PBE0-D3(BJ)//ωB97X-D3(BJ) run on gaseous CoCl2(SMe2)⁺, quintet, cation of: dichloro(dimethyl sulfide)cobalt (remark: the triplet is spin-contaminated, so the true gap may differ much; a ground state's spin is unsure) finished: electronic energy of the triplet relative to the quintet = 0.22 eV
B2GP-PLYP-D3(BJ)//ωB97X-D3(BJ) run on gaseous CoCl2⁺, quintet, cation of: cobalt dichloride (remark: the triplet is spin-contaminated, so the true gap may differ much) finished: electronic energy of the triplet relative to the quintet = 0.76 eV
PBE0-D3(BJ)//ωB97X-D3(BJ) run on gaseous FeO(OH)2, name: dihydroxooxoiron finished: electronic energy of the triplet relative to the quintet = 0.39 eV
ωB97M-V//ωB97X-D3(BJ) run on gaseous V(NH2), name: amidovanadium (remark: the triplet is spin-contaminated, so the true gap may differ much) finished: electronic energy of the triplet relative to the quintet = 0.40 eV
ωB97M-V//ωB97X-D3(BJ) run on gaseous Mn(CO)4⁺, quintet, cation of: tetracarbonylmanganese (remark: a ground state's spin is unsure) finished: electronic energy of the triplet relative to the quintet = 0.19 eV
ωB97M-V//ωB97X-D3(BJ) run on gaseous CrO(OH)⁻, quintet, anion of: hydroxooxochromium finished: electronic energy of the triplet relative to the quintet = 0.19 eV
ωB97M-V//ωB97X-D3(BJ) run on gaseous NbH2⁺, quintet, rearranged, cation of: niobium dihydride finished: electronic energy of the triplet relative to the quintet = 0.50 eV
r2SCAN-D4//ωB97X-D3(BJ) run on gaseous WH3⁺, quintet, rearranged, cation of: tungsten trihydride (remark: a ground state's spin is unsure) finished: electronic energy of the triplet relative to the quintet = 0.21 eV
B2GP-PLYP-D3(BJ)//ωB97X-D3(BJ) run on gaseous ReBr3, name: rhenium tribromide finished: electronic energy of the triplet relative to the quintet = 0.24 eV
PBE0-D3(BJ)//ωB97X-D3(BJ) run on gaseous Fe(dmbd), name: (2,3-dimethylbutadiene)iron (remark: the triplet is spin-contaminated, so the true gap may differ much) finished: electronic energy of the triplet relative to the quintet = 0.53 eV
ωB97M-V//ωB97X-D3(BJ) run on gaseous RuF2(OH)⁻, quintet, anion of: difluoro(hydroxo)ruthenium (remark: a ground state's spin is unsure) finished: electronic energy of the triplet relative to the quintet = 0.01 eV
ωB97M-V//ωB97X-D3(BJ) run on gaseous Ru(OMe)⁻, quintet, anion of: methoxoruthenium (remark: the triplet is spin-contaminated, so the true gap may differ much; a ground state's spin is unsure) finished: electronic energy of the triplet relative to the quintet = 0.10 eV